Calculated properties

Calculations on gaseous YCl3⁺ (doublet, cation of: yttrium trichloride) with ωB97X-D3(BJ) yield a zero-point energy of 0.088 eV.
Calculations on H_{i} migration in magnesium oxide (MgO) (path: the lowest for long-range travel, charge +1) with r²SCAN (remark: not checked against measurements) yield a migration barrier of 0.34 eV.
With transition-state theory on rev-vdW-DF2//r²SCAN+rVV10, we obtain for the reaction O-H* + SiH3(nBu) → O-SiH2(nBu)* + H2 (SiH3(nBu) = butylsilane) on methylated amorphous SiO2 (a model of SiOCH), with 2.8 Si-CH3 and 1.4 OH per nm² (1.45 nm² cell, gas at 10 Pa) (remark: this method missed its lab check on sticking probabilities; one patch of a glass that a learned potential made; the slab may have a lower form) a log10 of the net rate per site in s⁻¹, ignoring competing reactions (150 °C) of -13.3, a log10 of the net rate per site in s⁻¹, ignoring competing reactions (250 °C) of -11.1, a log10 of the net rate per site in s⁻¹, ignoring competing reactions (350 °C) of -9.5 and a log10 of the net rate per site in s⁻¹, ignoring competing reactions (450 °C) of -8.4.
With rev-vdW-DF2 with spin-orbit coupling, we obtain for a bilayer of MoSSe (Se-Mo-S from the bottom) on MoSSe (S-Mo-Se from the bottom) in AbA CbC stacking (sites lettered from the bottom, anions in capitals) (remark: not checked against measurements) a computed band gap of 1.34 eV.